Calculated properties

[TASK] MgTl2SiTe2Se2 [C2]: reciprocal of the direction-averaged inverse hole effective mass = 0.573 m_e
[DFT (PBEsol)] Ta4Nb3VC8 [P2/m], neutral vanadium on the niobium site (site 1 of 2), 32-atom cell: density of states within about 0.4 eV of the Fermi energy = 0.385 states/eV per atom